In2Sb2AlP5 in Cm
functional: DFT (PBEsol)
volumetric mass density: 4.426 g/cm^3
average nearest-neighbor distance ⟨dNN⟩: 2.496 angstrom
length of lattice vector a: 12.15 angstrom
b lattice parameter: 4.131 angstrom
unit cell dimension c: 10.92 angstrom
interaxial angle β in the conventional cell: 116.4 °